DFT results

gallium nitride (GaN), complex formed by the Li interstitial and Ca incorporated on the Ga sublattice, charge +1, spin 1/2, about Cs symmetry, nucleus: N with 4 Ga at 1.92 to 1.95 Å, 2.81 Å from the atom with the most spin, mean of 2 alike; r2SCAN on HSE06 geometries (remark: in a test radical the isotropic part was over 25% off the all-electron value); ¹⁴N isotropic hyperfine coupling constant: 5.37 MHz; ¹⁴N dipolar HFCC A$_{dip}$ (A∥ = A$_{iso}$ + 2A_dip): 3.88 MHz
aluminum nitride (AlN), complex formed by Sc incorporated on the Al sublattice and Li incorporated on the Al sublattice, charge -1, spin 1/2, about Cs symmetry, nucleus: N with 3 Al at 1.84 to 1.89 Å, 1 Li at 1.98 Å and 1 Sc at 2.78 Å, 3.35 Å from the atom with the most spin; r2SCAN on HSE06 geometries (remark: in a test radical the isotropic part was over 25% off the all-electron value); ¹⁴N isotropic hyperfine coupling constant: 3.04 MHz; ¹⁴N dipolar HFCC A$_{dip}$ (A∥ = A$_{iso}$ + 2A_dip): 1.64 MHz